Calculations on Bi₃AuCu₂Ba₆ [No. 71] with HISS (remark: doubtful) yield a me* of 0.16 m_e.
With MS2, we obtain for ScNaS₂ [No. 160] a me* of 0.89 m_e.
Calculations on RbKSiF₂Cl₄ [No. 8] with WC yield a me* of 0.77 m_e.
Calculations on ordered Sc₀.₂₅Ga₀.₂₅Al₀.₅N [No. 10] with WC yield a me* of 0.30 m_e.
With vdW-DF-cx, we obtain for MgLiKSe₂ [No. 119] a me* of 0.24 m_e.
Calculations on Zn₃BeTeS₃ [No. 160] with HSE12 yield a me* of 0.27 m_e.
Calculations on NaFe2IO6 [R3] with r²SCAN (remark: doubtful) yield a me* of 5.59 m_e.
With r2SCAN+D3(BJ)-ATM, we obtain for HgAg₂SiS₃Se [No. 8] a me* of 0.19 m_e.
Calculations on Sn₃In₃SrBa₂H₃ [No. 146] with r²SCAN (remark: doubtful) yield a me* of 0.05 m_e.
With rVV10, we obtain for Pt2Si2S3O3 [Cm] a me* of 0.80 m_e.
Calculations on Sn₂ZrS₃Se₃ [No. 156] with HSE06+D3(BJ) yield a me* of 0.53 m_e.
With AM05, we obtain for Zn₂PbSeTe₂ [No. 8] a me* of 0.52 m_e.
With LDA, we obtain for Cu2CdSiS2Te2 [Fmm2] (remark: doubtful: the gap is so narrow that the bands may be inverted) a me* of 0.14 m_e.
With LDA, we obtain for Ga4AlP2Sb3 [Cm] a me* of 0.04 m_e.
Calculations on IrCo₃Sb₄TeSe₃ [No. 146] with GGA-PBEsol yield a me* of 0.45 m_e.
Calculations on K2GaScO4 [P2/m] with r2SCAN+rVV10 yield a me* of 0.39 m_e.